First-principles data

Formula & Symmetry & System & Method & Remark & Equilibrium log₁₀[c$_{pair}$/(c$_1$ c$_2$)] in dilute solution at 100 °C (c$_1$ and c$_2$ for unpaired atoms, all concentrations per host atom) & Equilibrium log₁₀[c$_{pair}$/(c$_1$ c$_2$)] in dilute solution at 400 °C (c$_1$ and c$_2$ for unpaired atoms, all concentrations per host atom) \\
\hline
Ru & P6$_3$/mmc, #194 & complex of an interstitial N atom and a substitutional P_Ru defect, supercell with 96 lattice sites & r2SCAN & not checked against measurements; the interaction reaches far, so further shells and periodic images may matter; only an order of magnitude, with no vibrational entropy & 15.9 & 8.9 \\
Mo & Im$\bar{3}$m, #229 & Al_Mo–Cl_Mo defect pair, supercell with 108 lattice sites & r2SCAN & not checked against measurements; may not be converged with the k-mesh; only an order of magnitude, with no vibrational entropy & 1.0 & 0.8 \\
W & Im$\bar{3}$m, #229 & Al_W + O_i defect complex, supercell with 108 lattice sites & RPBE on rescaled r2SCAN geometries & not checked against measurements; the interaction reaches far, so further shells and periodic images may matter; only an order of magnitude, with no vibrational entropy & 17.3 & 9.6 \\
Cu & Fm$\bar{3}$m, #225 & pair of substitutional magnesium atoms on the Cu sublattice, supercell with 108 lattice sites & r2SCAN & not checked against measurements; only an order of magnitude, with no vibrational entropy & 1.4 & 1.3 \\